crystal & symmetry & theory & V/N [Å3/atom] \\
\hline
Ca2Sn2SbP & P4mm, tetragonal & PBEsol & 27.8 \\